We ran r2SCAN+rVV10 on LiNbO3-type magnesium titanium trioxide and found that its calculated widest band gap in the vicinity of the Fermi level is 3.887 eV and its calculated energy separation between the highest filled and lowest empty states is 3.887 eV. Experiment gives MgTiO3 (R-3) a band gap of 3.7 eV (298 K).
When Zr incorporated on the W sublattice (Zr(W)) in hexagonal tungsten silicide in P6_222, No. 180 (with 11.1% zirconium) is calculated with r2SCAN, the calculated energy separation between the highest filled and lowest empty states is 0.000 eV.
We ran HSE06 on Cs3KTe2Cl8I4 in P-4m2 and found that its median energy of optical transitions is 5.523 eV.
We ran HSEsol on CdPb2S3(0 0 1) surface in Immm, No. 71 (6.1 Å thick layer) (remark: doubtful: it includes the strain energy of another functional's geometry) and found that its surface energy per unit area is 0.61 J/m².
We ran MS1 on HfIr2Mg in Fm-3m, No. 225 and found that its near-Fermi-level density of states (DOS, window half-width ≈ 0.2 eV) is 0.082 states/eV per atom.
We ran HSE06 on TiGeO4 in C2/m and found that its heat of formation is -2.41 eV atom⁻¹.
When Au5Ba(10-10) surface in P6/mmm, No. 191 (16.0 Å thick layer) is calculated with r2SCAN+rVV10, the near-Fermi-level density of states (DOS, window half-width ≈ 0.2 eV) is 0.343 states/eV per atom.
We ran PBEsol on As5La8S3 in R-3m, No. 166 and found that its B0 is 77 GPa.
We ran DD-r2SCANH on chalcopyrite cadmium germanium diphosphide in I-42d, No. 122 and found that its calculated widest band gap in the vicinity of the Fermi level is 1.708 eV and its calculated energy separation between the highest filled and lowest empty states is 1.708 eV. Experimentally, CdGeP2 (I-42d) has a band gap of 1.8 eV.
We ran HSE06 on the (11-20) surface of CsCdBiBr6 in P312 (10.9 Å film) and found that its mean nearest-neighbour (NN) spacing is 2.787 Å, its film thickness measured between the outermost atomic centers is 11.07 Å and its shortest nearest-neighbor distance is 2.529 Å.
When a (001) film of InI2 (about 11 Å thick, with Br for the outermost I) is calculated with HSE06, the VBM depth below vacuum is 6.50 eV.
When substitutional Mn (Mn(Ag)) in hcp metallic silver in P6_3/mmc, No. 194 (substitution level 1/36) is calculated with GAM (remark: doubtful: it includes the strain energy of another functional's geometry), the ΔE_sub is 0.20 eV.
We ran HISS+SOC on Ni4W in I4/m, No. 87 and found that its near-Fermi-level density of states (DOS, window half-width ≈ 0.4 eV) is 0.470 states/eV per atom.
We ran r2SCAN on IrRh4 in R-3m and found that its V/N is 13.8 Å³/atom.
We ran r2SCAN on MnNa2Se4Sn in I-4, No. 82 and found that its max. atomic spin moment ms is 4.403 μ_B.
When Ru3ZnSi2 in P4/mmm is calculated with r2SCAN, the cell parameter a is 2.917 Å, the lattice constant c is 8.983 Å, the density is 9.227 g/cm3, the mean nearest-neighbour (NN) spacing is 2.497 Å and the shortest nearest-neighbor distance is 2.442 Å.